{"compound": "Sr2CuIO6", "space_group": "I4/m", "method": "DFT-r2SCAN", "computed band gap with spin-orbit coupling [eV]": 0.00}